- MnNiO2 (space group R-3m): PBE net magnetization 0.00 Bohr magnetons per atom
- Cr2MnSi6 (space group Immm): PBE net magnetization 0.00 Bohr magnetons per atom